According to r2SCAN, SrAg4F12 (Im-3m) has a DOS at the Fermi level of 0.35 per eV per atom. At the r2SCAN level, Np3Si2 (P4/mbm) shows a DOS at the Fermi level of 0.80 per eV per atom.